Computed values

Calculations on Lu<sub>7</sub>Pt<sub>3</sub> (P6<sub>3</sub>mc, #186) with r2SCAN yield a cell volume per atom of 24.6 Å^3/atom. With r²SCAN+rVV10, we obtain for Tl<sub>2</sub>Bi<sub>2</sub>S (P-3m1, #164) a cell volume per atom of 33.6 Å^3/atom. With HSE06, we obtain for RbScInSe3 (C2/m) a cell volume per atom of 34.6 Å^3/atom. Calculations on PtI3Cl (P-1) with r²SCAN+rVV10 yield a cell volume per atom of 32.4 Å^3/atom.